DFT results

NaLiCr2F8 in Immm by PBE+U => computed band gap 3.28 eV
(110) MoCrAl surface in #107, 11.0 Å slab by PW91 (remark: doubtful) => computed band gap 0.00 eV
Mg3Al2S6 in #58 by GGA-PBE => computed band gap 3.43 eV
Ta2O5, slab model of the (010) surface, thickness ≈ 13 Å, S substituted for the outermost O by WC => computed band gap 0.00 eV
Nb2Br5Cl3 in Cm by PBE+D3(BJ) => computed band gap 0.80 eV
CoSi2, (111) film, about 12 Å thick, with V for the outermost Si by revPBE => computed band gap 0.00 eV
Li2ZrF6 in P-31m by LAK => computed band gap 7.55 eV
normal spinel Zn2SnO4 in #227 by r2SCAN+D3(BJ)-ATM => computed band gap 1.13 eV